Calculated properties

| crystal | symmetry | theory | result |
|---|---|---|---|
| Zn3Te2Se | Cc | the study of doping limits (r²SCAN+rVV10, against HSE06's band edges) | n-type doping limit below the CBM 0.292 eV; p-type pinning energy relative to the VBM -0.53 eV |
| antifluorite Rb2O | Fm-3m | the study of doping limits (r²SCAN, against HSE06's band edges) | n-type doping limit below the CBM 0.55 eV |
| ordered AgGa0.5Al0.5Te2 | I-4, No. 82 | the study of doping limits (r²SCAN+rVV10, against HSE06's band edges) | n-type doping limit below the CBM 0.78 eV; p-type pinning energy relative to the VBM -0.23 eV |
| CsLiCdTe2 | I-4m2, No. 119 | the study of doping limits (r²SCAN, against HSE06's band edges) | n-type doping limit below the CBM 0.452 eV; p-type pinning energy relative to the VBM 0.18 eV |